- hydrolytic cleavage of the germanium–silicon bond of the SiGe model compound Ge(OH)3-SiH3 facilitated by aqueous NH3, extra explicit waters: 3, etchant: 1 M, mechanism: associative: ωB97M-V/C-PCM//B3LYP-D4 (remark: this method missed its lab check; the change with temperature is unreliable; ωB97M-V's barriers for Ge and SiGe are far above those from measured etch rates) log10 of the pseudo-first-order Eyring rate constant per bond in s⁻¹ at 80 °C and 1 mol/L etchant -6.3
- lone In atom adsorbed on Cl-covered Si(100)-2×1 (two Cl per dimer, one on each Si atom): transition-state theory on r2SCAN+rVV10 (remark: this method missed its lab check on barriers; may depend on the cell and k-mesh) Γ_hop per path in the easiest direction at 25 °C 1.2e+06 s⁻¹, Γ_hop per path in the easiest direction at 100 °C 1.8e+07 s⁻¹, Γ_hop per path in the easiest direction at 250 °C 4e+08 s⁻¹, Γ_hop per path in the easiest direction at 400 °C 2.2e+09 s⁻¹
- hydroxylated monoclinic HfO2(-111), with 2.3 terminal OH and 2.3 bridging OH per nm², O atom (bonded to C, and to Hf of the surface) of intact adsorbed COS, coverage 0.76 per nm²: r2SCAN ΔSCF on r2SCAN+rVV10 geometries (remark: not checked against measurements; at best metastable, as a reacted form is lower) O 1s binding energy shift relative to O bonded to C in gas-phase COS -3.43 eV, initial-state component of the O 1s binding energy shift with respect to O bound to C in gaseous COS -1.56 eV, electronic relaxation part of the oxygen 1s XPS shift, referenced to O attached to C in COS vapour -1.87 eV
- CuAu-ordered GaAlAs2 (P-4m2), Co on Ga's site, an ordered alloy: DD-RSH-CAM closest cobalt–arsenic distance, charge state 0 2.47 Å, cobalt displacement from the lattice site in the 0 charge state 0.01 Å, closest cobalt–arsenic distance, charge state -1 2.47 Å, cobalt displacement from the lattice site in the -1 charge state 0.01 Å
- one carbon atom on suspended defect-free monolayer 1H-WS2: RPBE-D3(0) on r2SCAN+rVV10 geometries (remark: r2SCAN+rVV10 missed the one such barrier measured; a trap on the path costs more to leave; the top is a crossing of two spin states, not a saddle; partly strain, at r2SCAN+rVV10's lattice constant) energy barrier for passing through the sheet from the landing site 0.90 eV
- product complex of the gas-phase protolysis Ru(Me-amd)2(CO)2 + CH3OH → Ru(Me-amd)(CH3O)(CO)2 + HMe-amd, singlet; HMe-amd: N,N'-dimethylacetamidine, Me-amd: N,N'-dimethylacetamidinate: ωB97M-V//ωB97X-D3(BJ) (remark: not checked against measurements) relative enthalpy at 298 K (vs. separated reactants) -53.0 kJ mol⁻¹
- the third transition state in the aqueous oxidation of the In-P bond of In(OH)2(H2O)-PH2 (a cluster model of InP) by H2O2, no further explicit waters, etchant at 1 mol/L, multistep oxidation; at this point: P-O forms, In-P breaks, O-O breaks and H transfer: ωB97M-V/SMD//B3LYP-D4 (remark: probably too high, as this functional overestimates saddles with a long O-O bond) Wiberg bond order between the central In and the leaving P 0.22, charge of the central In in Knizia's intrinsic atomic orbital scheme 1.57 e, leaving-phosphorus IAO charge 0.38 e
- dissociation of adsorbed BH2OC(CH3)(CHC(CH3)(O)) into adsorbed BHOC(CH3)(CHC(CH3)(O)) and an adsorbed H atom on the (10-11) surface of Ru: rev-vdW-DF2 (remark: this method missed its lab check; a lower, chelated state may have been missed; further bonds break past the saddle; the top lies below the separated reactants or products) ETS − EIS, with the adsorbed reactant as initial state -0.04 eV
- α-cristobalite SiO2(101) surface with 4.9 single silanol groups per nm², band of the Si-O stretch of OH bonded to Si (mixed with the bend of OH bonded to Si; motion of the slab's own bonds; the higher in wavenumber of 2 such; 2 modes per cell) at the reacting site after the step Hf-O-H* + SiMe3(NMe2) → Hf-O-SiMe3* + HNMe2 (earlier: HfCl4 binds at O-H and loses Cl as HCl, then H2O replaces the grafted group's Cl with OH, releasing HCl (three times)), cell covering 1.6 square nanometres: rev-vdW-DF2 (remark: another conformer than in r2SCAN+rVV10; the product may have lower forms) average length of the stretching bonds 1.635 Å
- NbBr5(ads) → NbBr4(ads) + Br(ads) on NbSi2(10-12) (Si termination, I precoverage 5.2 nm⁻²), 1.53 nm² of surface per periodic cell: harmonic transition-state theory on r2SCAN+rVV10//rev-vdW-DF2 (remark: the same calculation in rev-vdW-DF2 missed its lab check on clean surfaces' barriers; an adsorbed state may be short-lived; the saddle has no imaginary mode on a rigid slab; the surface itself rearranges; the layer rearranges into a higher form than its reference, and a lower one may exist; may be too fast, as any rise to the separated fragments isn't counted) log10(kf/s⁻¹) at 200 °C -3.6, log10(kf/s⁻¹) at 300 °C -1.2, log10(kf/s⁻¹) at 400 °C 0.5
- the aqueous cleavage of the Zn-Se bond of Zn(OH)(H2O)2-SeH (a cluster model of ZnSe) by HBr, 3 further explicit waters, etchant at 1 mol/L, its parts already together, an alternative to the lowest path found, direct path with no adduct: LC-ωPBE-D3(BJ)/SMD//B3LYP-D4 (remark: this method missed its lab check; the metal has fewer neighbors than in many solids, so may react far more easily than its film; the metal may hold too few waters; ωB97M-V's barriers on metals are below measured ones) activation free energy at 25 °C (largest rise from the reactants or any earlier minimum) 59.8 kJ mol⁻¹
- Te-substituted GaP (F-43m, 3.12% Te occupancy on the P site, 7.7×10²⁰ cm⁻³), without spin-orbit coupling, periodic arrangement of neutral dopant atoms, undoped bulk r2SCAN cell dimensions: TASK on r2SCAN geometries (remark: not checked against measurements; the sampled k-points may miss some valleys) Fermi energy measured from the bottom of the conduction band 0.231 eV
- a free-standing (101) film of 6 cation layers cut from anatase (I41/amd) TiO2, 2×1 cell, bare, doped with 2 Dy for Ti and 1 O vacancy per 39 Å² cell, dopants in the second cation layer: r2SCAN+rVV10 (remark: not checked against measurements) mean effective coordination number (ECoN) of Dy 5.55, average Dy bond length 2.252 Å, average Bader effective charge of Dy 2.15 e, min. Dy–Dy pair distance 3.48 Å, separation of the closest Dy–V_O pair 0.75 Å, change in bond vectors far from the dopant atoms (mean) 0.04 Å
- parallel-plate capacitor of wurtzite-type AlN(0001) with both Pt(111) plates grounded, 8 cation planes thick, fcc Pt strained to fit the film, abrupt single-domain model, with 1/3 N removed and 1/3 O added for each outermost cation at its top interface, polarized toward the top interface: TASK on r2SCAN+rVV10 geometries (remark: not checked against measurements; an electrode reconstructed; an electrode reconstructed in the reference capacitor) change in electron barrier height at the top interface relative to the stoichiometric interface -0.90 eV
- monoclinic ZrO2 (P21/c), Ga–Cl defect pair (Ga_Zr–Cl_O), charge -1, spin 1/2, on the O site with 3 Zr at a mean 2.09 Å, about C1 symmetry, nucleus: O with 4 Zr at 2.12 to 2.30 Å, 2.12 Å from the atom with the most spin: PBEsol on HSE06 geometries (remark: this charge is never the stable one; the sign means little, as η is near 1) ¹⁷O nuclear quadrupole coupling e²Qq/h 0.30 MHz
- clean AlAs(001)-c(4×4)β, neutral In atom on Al's site, 1.28 nm² cell: rev-vdW-DF2//r2SCAN+rVV10 (remark: r2SCAN+rVV10 missed its lab check) ΔE_seg, 9th → 3rd atomic layer (< 0 if favourable) -0.23 eV, subsurface segregation energy from the ninth to the fifth atomic plane (negative if favourable) -0.04 eV, segregation energy from the ninth to the seventh atomic layer (negative if favorable) -0.04 eV
- gas-phase protolysis WH2Cp2 + CH3CH(CH3)OH → WH(CH3CH(CH3)O)Cp2 + H2: ωB97X-D3(BJ) W–H interatomic distance for the bond that reacts in the first reactant 1.70 Å, W-H Mayer BO (reacting bond, reactant 1) 0.90, Hirshfeld stockholder charge of the first reactant's tungsten atom 0.17 e, H–O interatomic distance for the bond undergoing reaction in the second reactant 0.96 Å, Mayer bond order of the second reactant's reacting hydrogen–oxygen bond 0.98
- non-crystalline In–Ga–Zn oxide with [In]:[Ga]:[Zn] = 1:2:1, Ga atom (bonded to 4 O; 3.21 Å from the defect) at interstitial H (charge -1; as H on metal; nearest metals Zn at 1.6 Å, Ga at 1.9 Å, Ga at 3.0 Å, Ga at 3.1 Å and Ga at 3.2 Å): DFT-r2SCAN (remark: not checked against measurements; a learned potential made the glass; usually not the lowest form at this charge; without the cell's charged background, about 0.2 eV higher per unit of positive charge; with the core hole its sign may differ) initial-state ΔBE(Ga 1s) vs. the Ga mean in the defect-free film 0.40 eV, initial-state Ga 1s core-level shift (CLS) from the same atom's binding energy in the pristine structure -0.01 eV
- Mg-substituted ScSi(010) (Sc-terminated, one Sc → Mg, site depth 2.6 Å), in the c < a < b setting: BEEF-vdW on rescaled rev-vdW-DF2 geometries (remark: the same calculation in rev-vdW-DF2 missed its lab check on pure metals; run without spin, though it may be magnetic; reference state: run without spin, though it may be magnetic) E_seg (vs. equivalent site 4.8 Å deep, negative when this site is preferred) 0.01 eV
- adsorbate-free Mo (110) facet, surface Mo atom (bonded to 10 Mo, and to Cl of the adsorbate; level with the adsorbate-free surface's top heavy atom; one of 6 alike) beside reacted SiMeCl3 (split into CH3Si (on Mo) and 3 × Cl (on Mo)), adsorption density 0.89 nm⁻²: r2SCAN+rVV10 (remark: other products may be lower) shortest Mo–Mo bond 2.64 Å, length of the longest molybdenum–molybdenum bond 3.16 Å, length of the Mo-Cl bond to the adsorbed species 2.55 Å
- zinc-blende InAs, In-site Co, net charge: -1, unpaired electrons: 3, free-carrier scattering omitted: HSE06 (partly with r2SCAN force constants) + T-matrix and Boltzmann transport (remark: the same calculation in r2SCAN missed its lab check on dopants that give free carriers; the defect's scattering is probably a little low; leaves out scattering by the defect's spin or reorientation) κph (T = 300 K, n_def = 1 × 10¹⁷ cm⁻³) 27.3 W/m·K, κ_lat(300 K) at a defect concentration of 1×10¹⁸ cm⁻³ 27.2 W/m·K, phonon contribution to the thermal conductivity at 300 K with 1 × 10¹⁹ defects per cm³ 26.4 W/m·K, κph (T = 300 K, N_def = 1 × 10²⁰ cm⁻³) 21.5 W/m·K, lattice thermal conductivity κL (300 K, 1e21 defects/cm³) 11.0 W/m·K
- non-crystalline In–Ga–Zn oxide with [In]:[Ga]:[Zn] = 1:1:2, O atom (bonded to 1 In, 1 Ga and 1 Zn; 3.25 Å from the defect) at an O vacancy holding two H (charge +2; as one H on metal and a hydroxyl; the missing O was bonded to 1 In, 1 Ga and 2 Zn; nearest metals Zn at 2.0 Å, Zn at 2.0 Å, In at 2.2 Å, Ga at 2.4 Å and Zn at 3.4 Å): DFT-r2SCAN (remark: not checked against measurements; a learned potential made the glass; without the cell's charged background, about 0.2 eV higher per unit of positive charge; with the core hole its sign may differ) initial-state ΔBE(O 1s) vs. the O mean in the defect-free film -0.12 eV, initial-state O 1s core-level shift (CLS) from the same atom's binding energy in the pristine structure 0.04 eV
- C in place of Si close to the boundary between the SiO2 film and the 4H-SiC(11-20) substrate, 3.8 Å into the 4H-SiC from interface 1, at a site bonded to 4 C, Fermi level at the VBM of 4H-SiC, against graphite and Si: DFT-r2SCAN (remark: one site in one model; not checked against measurements) E_f (q = 0) 3.92 eV
- bare α-Al2O3 (0001) substrate, F atom (in F4W; bonded to W, and to Al of the surface; one of 2 alike) of the adsorbed product of the step WF5* → WF4* + F* (earlier: WF6 dissociates at its bond to F), adsorption density 0.73 nm⁻²: PBEsol ΔSCF on r2SCAN+rVV10 geometries (remark: not checked against measurements; the product may have lower forms) F 1s binding energy shift relative to F bonded to W in gas-phase WF6 -1.67 eV